Calculated properties

formula, symmetry, system, functional, remark, "strain-induced shift in formation energy under -2% in-plane biaxial strain on (001), q = -2, E_F = E_VBM [meV]"
monoclinic zirconium oxide, P21/c, "Y(Zr)-La(Zr) pair, in its lowest form at each charge", HSE06, the pair may not be bound; it may have changed its form; not checked against measurements, 812